Computed values

bare rutile TiO2(110), N atom (in C6H18HfN3; bonded to 2 C and Hf, and to Ti of the surface) of the adsorbed product of the step Hf(NMe2)4 → Hf(NMe2)3* + NMe2*, coverage 0.87 per nm²; r2SCAN ΔSCF on r2SCAN+rVV10 geometries (remark: its lab check passed, but had no case like this; the product may have lower forms); N 1s core ionization energy (relative to the vacuum level of the surface with no adsorbate, calibrated using one experimental peak) 403.91 eV
amorphous Si3N4 with 4.3 NH2 and 4.3 NH per nm², surface N atom (bonded to 3 Si; 3.0 Å below the surface's top heavy atom; one of 11 alike); HSE06 ΔSCF on r2SCAN+rVV10 geometries (remark: its lab check passed, but had no case like this; one small patch, and a learned potential made the glass; the surface is metastable, as it has a lower form); N 1s photoelectron peak position on a vacuum-referenced binding-energy scale calibrated with one experimental line 401.18 eV; N 1s binding energy shift relative to the substrate peak 0.10 eV